First-principles data

SiH$_{2}$I$_{2}$ on clean Pd(111), coverage 0.95 per nm², reacted: split into SiH (on Pd), H (on Pd) and 2 × I (on Pd), 1 Si-H and 2 I-Si bonds opened by rev-vdW-DF2 => length of the shortest adsorbate-to-surface Si-Pd bond 2.25 angstrom